{"formula": "As vacancy close to the GaAs(110)/HfO₂ interface", "case": "5.0 Å into the GaAs from interface 1, the upper (110) face of GaAs against HfO2, at a site bonded to 4 Ga, Fermi level at the VBM of GaAs, against grey As", "xc": "DFT-r2SCAN", "remark": "one site in one model; not checked against measurements", "formation energy, charge state +3 [eV]": 3.66, "formation energy, charge state +2 [eV]": 3.52, "formation energy, charge state +1 [eV]": 3.04, "formation energy, charge state 0 [eV]": 3.58, "formation energy, charge state -1 [eV]": 4.10}
{"formula": "Ni₃Si", "sg": "Pm3̄m", "case": "substitutional Co impurity at the Si site, rich limits set by the pure elements or spontaneous vacancies, ignoring other compounds", "xc": "DFT-r2SCAN", "remark": "not checked against measurements", "solution energy of Co under Ni-rich conditions, relative to bulk Co [eV]": 0.54, "solution energy of Co under Si-rich conditions, relative to bulk Co [eV]": 2.28}
{"formula": "isolated W adatom on Mg(0001) at an A step (square microfacet)", "xc": "r²SCAN+rVV10", "remark": "the adatom is metastable, as it's lower once it enters or rearranges the surface", "shortest distance to an Mg atom at the bottom of the step [angstrom]": 2.80, "absolute value of the Hirshfeld magnetic moment at the step's foot [μ_B]": 3.80}
{"formula": "wurtzite AlN", "sg": "P6₃mc", "case": "complex formed by a substitutional Mg impurity at the Al site and a substitutional Mg impurity at the Al site, charge +1, spin 3/2, about C1 symmetry, nucleus: N with 2 Al at 1.87 to 1.88 Å and 2 Mg at 2.05 to 2.09 Å, with the most spin", "xc": "DFT-HSE06", "isotropic hyperfine parameter A_iso of ¹⁴N [MHz]": 4.60, "dipolar hyperfine coupling T of ¹⁴N (A∥ = A_iso + 2T) [MHz]": 10.2, "quadrupolar coupling constant CQ for nitrogen-14 [MHz]": 5.32, "asymmetry parameter η": 0.17, "site spin magnetisation (Voronoi-cell integration) [electrons]": 0.680, "s contribution to the site's PAW-sphere spin magnetisation [electrons]": 0.014}
{"formula": "SiO₂(101) (α-cristobalite, 4.9 single silanols/nm²)", "case": "reaction O-H* + SiF4 → O-SiF3* + HF (first ligand exchange), 1.63 nm² cell", "xc": "r²SCAN+rVV10", "highest occupied orbital energy E_HOMO of the unreacted slab (vacuum level at zero) [eV]": -8.31, "E_LUMO of the slab vs. vacuum (before the step) [eV]": -1.59, "Δμz per cell at the TS relative to the surface before reaction (z along the outward normal) [e Å]": -0.59}
{"formula": "free-standing HfO₂ slab (parent phase: monoclinic P21/c, orientation: (1̄01), cation layers: 8)", "case": "with 3 H2O taken up on each face per 35 Å² cell", "xc": "PBEsol on r²SCAN+rVV10 geometries", "remark": "not checked against measurements; sensitive to the arrangement of H", "magnitude of the vacuum-level offset between the two faces [eV]": 0.01}
{"formula": "beta-Ga₂O₃", "case": "complex formed by a substitutional S impurity at the O site and a missing Ga atom, on the Ga site with 4 O neighbours at a mean 1.84 Å and the O site with 4 Ga neighbours at a mean 2.01 Å, net spin 1 μB at charge +2 and 0 μB at charge +1, in a metastable form at charge +2 and +1", "xc": "DD-r²SCAN", "remark": "it has rearranged away from the named sites; one charge is never the lowest (negative U); the same atoms are lower as another defect; such values missed their lab check", "Franck–Condon shift dFC in charge state +2, from the geometry of charge state +1 [eV]": 1.29, "Huang–Rhys factor in charge state +2, starting from the geometry of charge state +1": 35, "1D effective phonon energy ħΩ, charge +2, +2/+1 CCD [meV]": 32, "Franck–Condon shift dFC in charge state +1, from the geometry of charge state +2 [eV]": 1.44, "Huang–Rhys factor in charge state +1, starting from the geometry of charge state +2": 36, "1D effective phonon energy ħΩ, charge +1, +2/+1 CCD [meV]": 36}
{"formula": "TiSi", "sg": "Pnma", "case": "vacancy-mediated Be diffusion, on Si's site, paired with a vacancy of Si, axes b < c < a, rich limits set by the pure elements or spontaneous vacancies, ignoring other compounds", "xc": "DFT-r2SCAN", "remark": "this method missed its lab check; diffusion in real samples may be far faster", "activation energy of diffusion with equilibrium vacancies, Ti-rich [eV]": 4.11, "activation energy of diffusion with equilibrium vacancies, Si-rich [eV]": 5.72}
{"formula": "amorphous indium zinc oxide with an atomic In:Zn ratio of 1:1", "case": "In atom (bonded to 6 O at 2.12 to 2.27 Å), defect-free, quenched sample 6", "xc": "HSE06 on r²SCAN geometries", "remark": "such values missed their lab check, which had only other elements; a learned potential made the glass", "indium-115 quadrupolar coupling C_Q [MHz]": 104}
{"formula": "wurtzite GaN", "sg": "P6₃mc", "case": "Ta interstitial defect, net spin 1 μB at charge +4 and 0 μB at charge +3, in a metastable form at charge +3", "xc": "r²SCAN + one-dimensional multiphonon theory with HSE06 coupling", "remark": "the same atoms are lower as another defect; other routes probably dominate; such values missed their lab check badly, and real capture can be far faster", "σn(T = 300 K) for direct multiphonon capture of an electron at a defect of charge +4 [cm²]": 3.6e-16}
{"formula": "dissociation of adsorbed BH₃ into adsorbed BH₂ and H on B-precovered Ir(211) (3.7 B atoms per nm²)", "case": "1.09 nm² cell", "xc": "harmonic transition-state theory on optB88-vdW//rev-vdW-DF2", "remark": "the same calculation in rev-vdW-DF2 missed its lab check on clean surfaces' barriers; a bond is so stretched that an adsorbate may be little more than its pieces; an adsorbed state may be short-lived; no saddle was found on the path", "log10 of the forward rate constant in s⁻¹ at 200 °C": 10.8, "log10 of the forward rate constant in s⁻¹ at 300 °C": 11.2, "log10 of the forward rate constant in s⁻¹ at 400 °C": 11.4}
{"formula": "WS₂", "case": "W recoil, 2H polytype, bonded to 6 S, 150-atom cell at 0 K, at r2SCAN+rVV10's lattice, kicked about 3° off the line of one of its bonds, towards that neighbour, 3° from pointing at a bonded neighbour, 130° from the c axis, on a line that passes 0.1 Å from the S atom 2.4 Å ahead, one trajectory after a recoil of 27.1 eV", "xc": "DFT-r2SCAN", "remark": "not checked against measurements", "excess energy of the relaxed damaged cell over the undamaged cell [eV]": 14.67}